We ran PBEsol on Rh$_{2}$CdHg$_{3}$ (Cmmm, no. 65) and found that its bulk modulus B is 135 GPa.

We ran PET-OMat-S (machine-learned potential) on Mg$_{2}$BeZnS$_{4}$ (R3m, no. 160) and found that its bulk modulus B is 64 GPa.

When Nb$_{4}$CSb$_{2}$P (P$\bar{3}$m1, no. 164) is calculated with PET-OMat-S (machine-learned potential), the bulk modulus B is 148 GPa.

When Al$_{3}$PO$_{7}$ (R3m, no. 160) is calculated with SevenNet-0 (machine-learned potential), the bulk modulus B is 164 GPa.